First-principles data

MgPd4Sb3Sr2 (P-4m2, tetragonal), (100)-plane biaxial strain: +3.6%, cell clamped out of plane / r2SCAN (remark: doubtful) / energy relative to the unstrained cell: 31.79 meV/atom
C46H54Si2 (P-1, triclinic) / rVV10 (remark: without LO-TO splitting) / top optical phonon: 3135 cm-1
TaMoCN (P3m1) / PET-OMat-S (machine-learned potential) / volume: 10.8 Å³/atom
Al3BNP3 (Cm, monoclinic), under biaxial strain of +2% in the (010) plane / PET-MAD-S 1.6 (machine-learned potential) / energy relative to the unstrained cell: 9.044 meV/atom / mean in-plane stress, positive in tension: 4.484 GPa
Be2CdTe3 (I4/mmm, tetragonal) / HSE06 / density of states within about 0.2 eV of the Fermi level: 0.259 states/eV per atom
C6H8Cl2N2Ni (P2/c, monoclinic) / r2SCAN+rVV10 (remark: without LO-TO splitting) / top optical phonon: 3361 cm-1
AlAsIn6P2Sb4 (Cm, monoclinic) / r2SCAN / density: 5.251 g/cm³ / mean distance to the nearest neighbour: 2.630 Å / lattice constant a: 19.20 Å / lattice constant b: 4.414 Å / lattice constant c: 10.76 Å / β of the conventional cell: 111.7 °
BaBi2Zn2 (I4/mmm, tetragonal), +1.5% uniaxial deformation along [110] / r2SCAN (remark: doubtful: the k-mesh, or the interpolation on it, may be too coarse) / mean transverse strain: -0.728 %
Bi2SbTe3 (P-3m1), -3% uniaxial strain along [0001] / r2SCAN+D3(BJ) / lattice constant a: 4.420 Å / lattice constant c: 23.75 Å / density: 7.624 g/cm³ / mean distance to the nearest neighbour: 3.073 Å / shortest distance from Te to its first shell of neighbours: 3.058 Å / longest distance from Te to its first shell of neighbours: 3.251 Å
MoNbTe4 (P-3m1, trigonal) / rev-vdW-DF2 / density of states within about 0.4 eV of the Fermi level: 0.480 states/eV per atom
GeInPt5 (P4/mmm, tetragonal), under biaxial strain of +1.5% in the (001) plane / HSE06 / calculated band gap: 0.00 eV
Nb2Os3Sn2 (R3m, rhombohedral) / r2SCAN / volume: 17.8 Å³/atom
Sc5Pt4Mg (P4/mmm) / r2SCAN / density: 9.184 g/cm³ / mean distance to the nearest neighbour: 2.863 Å / lattice constant a: 3.398 Å / lattice constant c: 16.12 Å / mean distance from the Mg site to its 14 nearest neighbours: 3.204 Å
Co7Sn (Fm-3m), on the lattice of Rh7Sn / PBEsol+DMFT / largest lasting moment of a d shell in the paramagnet: 1.804 μB / largest instantaneous moment of a d shell: 1.966 μB / mass enhancement of the quasiparticles: 6.519
Ge3NbRu4 (Pmmm, orthorhombic) / PET-MAD-S 1.6 (machine-learned potential) (remark: without LO-TO splitting) / top optical phonon: 237 cm-1
AgBrSrTe (P4/nmm, tetragonal), constrained to the SrAgTeCl lattice / HSE06 (remark: doubtful: two programs disagree under PBEsol) / mean electron mass: 0.21 m_e